Relaxed structures from a DFT study of Cu on Ga's site at the Ga core of the 30° Shockley partial in GaP (F-43m)

They can include metastable forms and reference structures, such as a clean host or a free molecule. Learned potentials proposed many of the starting structures, and made any amorphous part.

The defect in the perfect supercell (CuGa287P288, charge -1, net moment 1 μB), relaxed in r2SCAN:
576
Lattice="20.0321 -18.8864 0 20.0321 18.8864 0 0 0 15.4207" pbc="T T T"
P 20.032 -16.526 0
Ga 22.256 -15.739 0
P 15.58 -13.376 0
P 22.256 -13.379 0
Ga 17.806 -12.59 0
Ga 24.483 -12.592 0
P 11.128 -10.23 0
P 17.806 -10.228 0
P 24.482 -10.232 0
Ga 13.354 -9.443 0
Ga 20.033 -9.442 0
P 13.354 -7.081 0
P 20.035 -7.081 -0.001
Ga 8.9 -6.296 0
Ga 15.581 -6.294 0
P 8.903 -3.935 0
P 15.582 -3.933 0
Ga 4.447 -3.15 0
Ga 11.129 -3.146 0
Ga 17.809 -3.146 -0.001
P 4.45 -0.789 0
P 11.129 -0.786 0
P 17.808 -0.785 -0.001
P 37.839 -0.787 0
Ga 6.676 -0.001 0
Ga 13.355 0.004 0
Ga 20.035 0.001 -0.001
P 6.676 2.359 0
P 13.354 2.364 0
P 20.032 2.362 0
P 26.713 2.355 -0.001
P 33.388 2.362 0
Ga 8.902 3.15 0
Ga 22.259 3.147 -0.001
Ga 35.612 3.148 0
Ga 15.578 3.158 -0.001
P 8.902 5.507 0
P 22.256 5.508 0
P 28.935 5.505 0
Ga 11.127 6.308 0.001
Ga 17.799 6.305 0
Ga 24.482 6.293 0
Ga 31.16 6.295 0
P 17.795 8.663 -0.002
P 24.481 8.655 0
Ga 20.02 9.446 0
Ga 26.706 9.442 0
Ga 13.335 9.51 0.008
P 26.707 11.803 0
Ga 15.512 12.586 0.008
Ga 22.246 12.589 -0.001
P 22.254 14.95 0
Ga 17.794 15.735 0.001
Ga 20.029 18.885 0
Ga 18.918 -15.739 1.927
P 18.918 -13.377 1.928
P 25.596 -13.379 1.927
Ga 14.467 -12.591 1.927
Ga 21.144 -12.591 1.927
P 14.467 -10.229 1.927
P 21.144 -10.23 1.928
P 27.823 -10.231 1.926
Ga 10.014 -9.444 1.927
Ga 16.693 -9.442 1.927
Ga 23.372 -9.444 1.926
P 10.015 -7.082 1.927
P 16.694 -7.081 1.927
P 23.378 -7.083 1.924
P 30.06 -7.084 1.924
Ga 12.241 -6.295 1.927
Ga 18.922 -6.294 1.927
Ga 25.612 -6.301 1.917
Ga 32.303 -6.317 1.924
P 5.563 -3.936 1.927
P 12.242 -3.934 1.927
P 18.922 -3.933 1.927
P 25.611 -3.94 1.921
P 32.279 -3.946 1.924
Ga 27.848 -3.166 1.907
Ga 34.498 -3.154 1.922
Ga 7.788 -3.148 1.927
Ga 14.469 -3.146 1.927
Ga 21.151 -3.148 1.925
P 1.112 -0.788 1.928
P 7.79 -0.788 1.927
P 14.469 -0.785 1.927
P 21.148 -0.787 1.927
P 27.832 -0.799 1.921
P 34.5 -0.788 1.926
Ga 3.337 -0.001 1.928
Ga 10.016 0.001 1.928
Ga 16.695 0.004 1.927
Ga 23.377 -0.003 1.925
Ga 30.059 -0.014 1.917
Ga 36.723 -0.002 1.926
P 3.338 2.36 1.928
P 10.016 2.36 1.928
P 16.692 2.365 1.926
P 23.372 2.359 1.927
P 30.051 2.353 1.924
P 36.725 2.361 1.927
Ga 5.564 3.148 1.927
Ga 25.6 3.143 1.926
Ga 32.274 3.146 1.926
Ga 12.242 3.152 1.928
Ga 18.919 3.151 1.927
P 12.24 5.51 1.927
P 18.916 5.511 1.927
P 25.596 5.506 1.927
P 32.273 5.509 1.928
Ga 7.791 6.298 1.926
Ga 14.464 6.308 1.928
Ga 21.141 6.297 1.927
Ga 27.822 6.293 1.927
P 14.458 8.663 1.924
P 21.14 8.657 1.927
P 27.82 8.655 1.927
Ga 10.021 9.446 1.922
Ga 23.365 9.442 1.927
Ga 16.68 9.452 1.929
P 16.683 11.81 1.924
P 23.366 11.803 1.926
Ga 18.906 12.589 1.928
Ga 25.591 12.589 1.927
P 18.917 14.952 1.927
Ga 21.14 15.736 1.928
Ga 28.945 -6.303 3.844
Ga 24.496 -3.153 3.849
Ga 31.171 -3.155 3.844
Ga 26.719 -0.01 3.849
P 20.031 -16.526 3.855
Ga 22.256 -15.739 3.855
P 15.579 -13.377 3.855
P 22.257 -13.378 3.855
Ga 17.805 -12.591 3.855
Ga 24.484 -12.591 3.854
P 11.127 -10.23 3.855
P 17.806 -10.229 3.855
P 24.484 -10.231 3.855
Ga 13.353 -9.443 3.855
Ga 20.032 -9.442 3.855
Ga 26.713 -9.444 3.852
P 13.354 -7.081 3.855
P 20.035 -7.081 3.854
P 26.713 -7.084 3.852
Ga 8.9 -6.296 3.855
Ga 15.581 -6.294 3.855
Ga 22.264 -6.296 3.852
P 8.902 -3.935 3.855
P 15.582 -3.933 3.855
P 22.265 -3.935 3.853
P 28.942 -3.94 3.85
P 35.612 -3.936 3.854
Ga 4.449 -3.149 3.855
Ga 11.129 -3.147 3.855
Ga 17.81 -3.145 3.855
P 4.451 -0.788 3.855
P 11.129 -0.787 3.855
P 17.808 -0.784 3.855
P 24.489 -0.791 3.852
P 31.164 -0.791 3.852
P 37.837 -0.788 3.855
Ga 6.676 0 3.855
Ga 13.355 0.002 3.855
Ga 20.035 0.001 3.854
Ga 33.388 -0.004 3.852
P 6.677 2.36 3.855
P 13.355 2.361 3.855
P 20.032 2.362 3.855
P 26.712 2.354 3.853
P 33.387 2.36 3.855
Ga 8.903 3.15 3.855
Ga 22.259 3.147 3.855
Ga 28.938 3.142 3.852
Ga 35.611 3.147 3.854
Ga 15.58 3.152 3.855
P 8.903 5.509 3.855
P 15.578 5.51 3.855
P 22.256 5.508 3.855
P 28.935 5.505 3.854
Ga 11.13 6.3 3.855
Ga 17.803 6.3 3.856
Ga 24.482 6.293 3.855
Ga 31.16 6.295 3.855
P 11.129 8.656 3.854
P 17.801 8.659 3.855
P 24.48 8.655 3.855
Ga 13.357 9.445 3.857
Ga 20.026 9.444 3.856
Ga 26.706 9.441 3.855
P 13.357 11.802 3.87
P 20.029 11.804 3.855
P 26.706 11.803 3.855
Ga 15.579 12.587 3.857
Ga 22.253 12.589 3.856
P 22.257 14.951 3.855
Ga 17.802 15.735 3.855
Ga 20.029 18.885 3.855
Ga 18.917 -15.74 5.782
P 18.918 -13.378 5.782
P 25.596 -13.378 5.782
Ga 14.466 -12.591 5.782
Ga 21.144 -12.591 5.782
P 14.466 -10.229 5.782
P 21.144 -10.23 5.782
P 27.823 -10.23 5.782
Ga 10.014 -9.443 5.783
Ga 16.693 -9.442 5.782
Ga 23.372 -9.444 5.782
P 10.014 -7.082 5.783
P 16.695 -7.081 5.782
P 23.373 -7.083 5.781
P 30.048 -7.083 5.78
Ga 12.241 -6.295 5.783
Ga 18.922 -6.294 5.782
Ga 25.602 -6.299 5.78
Ga 32.276 -6.298 5.784
P 5.564 -3.936 5.783
P 12.242 -3.934 5.783
P 18.924 -3.933 5.782
P 25.603 -3.937 5.78
P 32.274 -3.936 5.78
Ga 27.833 -3.155 5.78
Ga 34.5 -3.153 5.782
Ga 7.789 -3.148 5.783
Ga 14.469 -3.146 5.782
Ga 21.153 -3.148 5.782
P 1.112 -0.788 5.783
P 7.79 -0.787 5.783
P 14.469 -0.786 5.783
P 21.149 -0.787 5.782
P 27.827 -0.792 5.78
P 34.499 -0.788 5.782
Ga 3.337 -0.001 5.783
Ga 10.016 0.001 5.783
Ga 16.695 0.003 5.783
Ga 23.378 -0.004 5.781
Ga 30.053 -0.005 5.78
Ga 36.723 -0.003 5.782
P 3.338 2.36 5.782
P 10.016 2.361 5.783
P 16.693 2.364 5.785
P 23.373 2.358 5.782
P 30.049 2.359 5.781
P 36.725 2.36 5.782
Ga 5.564 3.148 5.782
Ga 25.6 3.142 5.782
Ga 32.274 3.146 5.782
Ga 12.242 3.15 5.783
Ga 18.919 3.15 5.784
P 12.242 5.508 5.783
P 18.916 5.511 5.785
P 25.596 5.505 5.782
P 32.273 5.509 5.782
Ga 7.792 6.297 5.782
Ga 14.468 6.298 5.785
Ga 21.142 6.296 5.784
Ga 27.822 6.292 5.782
P 14.467 8.654 5.787
P 21.14 8.657 5.785
P 27.82 8.654 5.783
Ga 10.02 9.444 5.782
Ga 16.69 9.445 5.785
Ga 23.366 9.442 5.784
P 16.695 11.805 5.787
P 23.367 11.803 5.785
Ga 18.916 12.589 5.785
Ga 25.592 12.589 5.784
P 18.919 14.951 5.783
Ga 21.142 15.737 5.783
P 20.031 -16.526 7.71
Ga 22.256 -15.739 7.71
P 15.579 -13.377 7.71
P 22.257 -13.378 7.71
Ga 17.805 -12.591 7.71
Ga 24.484 -12.591 7.71
P 11.127 -10.23 7.71
P 17.805 -10.229 7.71
P 24.483 -10.231 7.709
Ga 13.353 -9.442 7.71
Ga 20.032 -9.443 7.71
Ga 26.712 -9.444 7.711
P 13.355 -7.081 7.71
P 20.034 -7.081 7.71
P 26.711 -7.084 7.708
Ga 8.9 -6.296 7.711
Ga 15.582 -6.294 7.71
Ga 22.263 -6.296 7.71
Ga 28.942 -6.302 7.713
P 8.903 -3.935 7.71
P 15.583 -3.933 7.71
P 22.265 -3.935 7.71
P 28.941 -3.939 7.709
P 35.611 -3.935 7.711
Ga 24.495 -3.153 7.712
Ga 31.169 -3.152 7.712
Ga 4.449 -3.149 7.711
Ga 11.129 -3.147 7.71
Ga 17.81 -3.146 7.71
P 4.451 -0.788 7.71
P 11.129 -0.787 7.71
P 17.808 -0.785 7.711
P 24.489 -0.791 7.71
P 31.163 -0.788 7.708
P 37.837 -0.788 7.71
Ga 6.676 0 7.71
Ga 13.356 0.002 7.71
Ga 20.036 0.001 7.71
Ga 26.718 -0.009 7.712
Ga 33.388 -0.003 7.711
P 6.677 2.36 7.71
P 13.355 2.362 7.711
P 20.033 2.362 7.711
P 26.712 2.355 7.71
P 33.386 2.361 7.71
Ga 8.903 3.15 7.71
Ga 22.26 3.146 7.711
Ga 28.938 3.143 7.71
Ga 35.611 3.147 7.71
Ga 15.58 3.154 7.713
P 8.903 5.509 7.71
P 15.577 5.514 7.717
P 22.257 5.508 7.712
P 28.935 5.506 7.71
Ga 11.13 6.3 7.711
Ga 17.802 6.3 7.714
Ga 24.483 6.293 7.711
Ga 31.16 6.295 7.71
P 11.128 8.657 7.711
P 17.799 8.66 7.717
P 24.481 8.654 7.711
Ga 13.355 9.447 7.714
Ga 20.025 9.444 7.714
Ga 26.707 9.441 7.711
P 13.354 11.804 7.702
P 20.025 11.805 7.717
P 26.707 11.803 7.711
Ga 15.576 12.588 7.714
Ga 22.251 12.589 7.713
P 22.256 14.951 7.711
Ga 17.802 15.736 7.711
Ga 20.029 18.885 7.71
Ga 18.918 -15.739 9.638
P 18.918 -13.377 9.637
P 25.596 -13.379 9.637
Ga 14.467 -12.59 9.637
Ga 21.144 -12.591 9.637
P 14.467 -10.229 9.637
P 21.144 -10.23 9.637
P 27.822 -10.231 9.638
Ga 10.014 -9.444 9.638
Ga 16.693 -9.442 9.637
Ga 23.371 -9.444 9.637
P 10.015 -7.082 9.638
P 16.695 -7.081 9.638
P 23.375 -7.083 9.637
P 30.052 -7.082 9.634
Ga 12.241 -6.294 9.638
Ga 18.922 -6.294 9.638
Ga 25.607 -6.301 9.642
Ga 32.29 -6.308 9.641
P 5.563 -3.936 9.638
P 12.242 -3.934 9.638
P 18.923 -3.933 9.638
P 25.609 -3.939 9.639
P 32.275 -3.939 9.633
Ga 34.496 -3.153 9.642
Ga 7.788 -3.148 9.638
Ga 14.469 -3.146 9.638
Ga 21.151 -3.149 9.638
P 1.112 -0.788 9.638
P 7.79 -0.788 9.638
P 14.469 -0.785 9.638
P 21.149 -0.787 9.638
P 27.831 -0.797 9.639
P 34.499 -0.787 9.638
Ga 3.337 -0.001 9.638
Ga 10.016 0.001 9.638
Ga 16.695 0.004 9.639
Ga 23.377 -0.004 9.639
Ga 30.057 -0.009 9.643
Ga 36.722 -0.002 9.639
P 3.338 2.36 9.637
P 10.016 2.361 9.638
P 16.692 2.365 9.641
P 23.373 2.358 9.638
P 30.05 2.356 9.638
P 36.725 2.361 9.637
Ga 5.564 3.148 9.638
Ga 25.6 3.143 9.638
Ga 32.274 3.147 9.637
Ga 12.242 3.153 9.638
Ga 18.919 3.151 9.639
P 12.24 5.51 9.639
P 18.916 5.511 9.641
P 25.596 5.505 9.638
P 32.273 5.509 9.637
Ga 7.79 6.298 9.639
Ga 14.461 6.312 9.645
Ga 21.142 6.296 9.639
Ga 27.822 6.293 9.638
P 21.14 8.657 9.641
P 27.821 8.655 9.638
Ga 10.019 9.448 9.642
Ga 23.365 9.442 9.639
Ga 16.678 9.453 9.644
P 23.366 11.803 9.641
Ga 18.901 12.59 9.645
Ga 25.591 12.589 9.639
P 18.916 14.952 9.639
Ga 21.14 15.736 9.638
Ga 27.846 -3.164 9.652
P 14.452 8.672 9.653
P 16.674 11.812 9.652
P 20.032 -16.525 11.565
Ga 22.256 -15.739 11.565
P 15.58 -13.376 11.565
P 22.256 -13.379 11.565
Ga 17.806 -12.59 11.565
Ga 24.483 -12.592 11.565
P 11.128 -10.23 11.566
P 17.806 -10.228 11.565
P 24.481 -10.232 11.564
Ga 13.354 -9.443 11.565
Ga 20.033 -9.442 11.565
Ga 26.709 -9.444 11.568
P 13.355 -7.081 11.565
P 20.035 -7.081 11.565
P 26.723 -7.086 11.564
Ga 8.901 -6.296 11.566
Ga 15.581 -6.294 11.565
Ga 22.264 -6.297 11.566
Ga 28.977 -6.33 11.602
P 28.965 -3.956 11.57
P 8.903 -3.935 11.566
P 15.582 -3.933 11.565
P 22.265 -3.936 11.565
P 35.608 -3.928 11.57
Ga 24.496 -3.154 11.567
Ga 31.207 -3.178 11.602
Ga 4.447 -3.15 11.566
Ga 11.129 -3.146 11.565
Ga 17.809 -3.146 11.565
P 4.45 -0.789 11.566
P 11.129 -0.786 11.566
P 17.808 -0.785 11.566
P 24.49 -0.791 11.565
P 31.169 -0.8 11.565
P 37.839 -0.786 11.565
Ga 6.675 -0.001 11.565
Ga 13.355 0.004 11.566
Ga 20.035 0.001 11.566
Ga 26.72 -0.009 11.567
Ga 33.388 -0.001 11.568
P 6.676 2.359 11.565
P 13.354 2.364 11.566
P 20.032 2.362 11.566
P 26.713 2.355 11.565
P 33.388 2.363 11.564
Ga 8.902 3.15 11.565
Ga 22.259 3.147 11.566
Ga 28.939 3.142 11.566
Ga 35.612 3.149 11.565
Ga 15.578 3.159 11.568
P 8.901 5.507 11.566
P 15.574 5.519 11.571
P 22.256 5.508 11.567
P 28.936 5.506 11.566
Ga 11.126 6.306 11.566
Ga 17.799 6.305 11.568
Ga 24.483 6.293 11.566
Ga 31.16 6.295 11.565
P 11.12 8.658 11.571
P 17.795 8.663 11.571
P 24.481 8.655 11.567
Ga 20.02 9.446 11.568
Ga 26.706 9.442 11.566
Ga 13.326 9.511 11.576
P 20.02 11.806 11.571
P 26.707 11.803 11.566
P 13.276 11.861 11.604
Ga 15.507 12.594 11.575
Ga 22.246 12.589 11.568
P 22.254 14.95 11.566
Ga 17.795 15.736 11.566
Ga 20.029 18.885 11.565
Ga 18.921 -15.734 13.493
P 18.92 -13.374 13.493
P 25.59 -13.387 13.493
Ga 14.467 -12.591 13.493
Ga 21.146 -12.589 13.493
P 14.467 -10.229 13.493
P 21.145 -10.229 13.493
P 27.808 -10.249 13.492
Ga 10.014 -9.444 13.493
Ga 16.693 -9.442 13.493
Ga 23.373 -9.443 13.492
Ga 30.023 -9.429 13.494
P 10.015 -7.082 13.493
P 16.695 -7.081 13.493
P 23.378 -7.083 13.492
P 30.139 -7.108 13.48
Ga 12.241 -6.295 13.493
Ga 18.922 -6.295 13.493
Ga 25.613 -6.304 13.491
Cu 32.27 -6.294 13.502
P 32.329 -4.013 13.479
P 5.563 -3.936 13.493
P 12.242 -3.934 13.493
P 18.922 -3.934 13.493
P 25.611 -3.94 13.491
Ga 27.849 -3.167 13.489
Ga 7.788 -3.148 13.493
Ga 14.469 -3.145 13.493
Ga 21.151 -3.149 13.492
Ga 34.479 -3.131 13.494
P 1.11 -0.79 13.493
P 7.79 -0.787 13.493
P 14.468 -0.785 13.493
P 21.149 -0.787 13.493
P 27.833 -0.799 13.491
P 34.512 -0.769 13.492
Ga 3.334 -0.004 13.493
Ga 10.016 0.003 13.493
Ga 16.694 0.005 13.493
Ga 23.377 -0.004 13.492
Ga 30.062 -0.013 13.491
Ga 36.729 0.008 13.493
P 3.335 2.356 13.493
P 10.016 2.362 13.493
P 16.692 2.365 13.494
P 23.373 2.359 13.493
P 30.052 2.354 13.492
P 36.73 2.369 13.493
Ga 5.56 3.143 13.493
Ga 25.6 3.143 13.492
Ga 32.275 3.146 13.493
Ga 12.241 3.156 13.493
Ga 18.918 3.152 13.493
P 12.238 5.514 13.493
P 18.915 5.512 13.494
P 25.596 5.506 13.493
P 32.273 5.509 13.493
Ga 7.783 6.288 13.493
Ga 14.457 6.326 13.495
Ga 21.141 6.297 13.494
Ga 27.822 6.293 13.493
P 14.442 8.684 13.498
P 21.139 8.658 13.494
P 27.821 8.655 13.493
Ga 23.364 9.442 13.494
Ga 16.668 9.46 13.495
P 16.659 11.817 13.498
P 23.365 11.803 13.494
Ga 18.886 12.59 13.495
Ga 25.591 12.59 13.493
P 18.912 14.952 13.493
Ga 21.136 15.735 13.493
Ga 26.711 -9.445 15.417
P 26.731 -7.087 15.414
Ga 22.265 -6.297 15.419
Ga 28.988 -6.331 15.374
P 28.968 -3.958 15.408
P 22.265 -3.935 15.419
P 35.608 -3.932 15.416
Ga 24.497 -3.154 15.416
Ga 31.211 -3.189 15.375
P 24.49 -0.791 15.419
P 31.172 -0.807 15.414
Ga 26.72 -0.009 15.416
Ga 33.388 -0.002 15.417
Ga 28.939 3.142 15.419
P 15.574 5.518 15.418
P 11.124 8.659 15.415
P 20.02 11.806 15.419
P 13.29 11.85 15.385
